First-principles data

Within r²SCAN + harmonic transition-state theory, a Si dangling bond (backed by two O and one Si) near the interface of SiO2 on Si(110) (1.4 Å into the amorphous SiO2 from interface 1, total charge 0, reaction: among the atoms of Si• + H2S, a step that breaks S-H and forms Si-H) (remark: one path at one site in one model; a more direct path may be much lower; the products have a lower arrangement; only H's modes are counted; no tunnelling; not checked against measurements) is found to have a ratio of reverse rate constants for H and D, kr(H)/kr(D), at 125 °C of 2.3 and a ratio of reverse rate constants for H and D, kr(H)/kr(D), at 400 °C of 1.8.